First-principles data

In2Ga4NP4As [P1] by LC-ωPBE => alloy formation enthalpy from the R3 parent compounds In6NP4As and Ga6NP4As -7.139 meV/atom